First-principles data

formula & space group & theory & result \\
\hline
Cu$_{2}$In$_{2}$SiS$_{6}$ & Cc & DFT-r2SCAN & single-crystal elastic constant C44 25.1 GPa; single-crystal elastic constant C55 30.6 GPa; single-crystal elastic constant C66 24.7 GPa; single-crystal elastic constant C15 -1.3 GPa; single-crystal elastic constant C25 -1.8 GPa; single-crystal elastic constant C35 6.0 GPa \\
intermetallic Nb$_{6}$OsPt & Pm$\bar{3}$ & DFT-r2SCAN & Im ε$_{inter}$ at ħω = 3 eV 20; Im ε$_{inter}$ at ħω = 5 eV 13 \\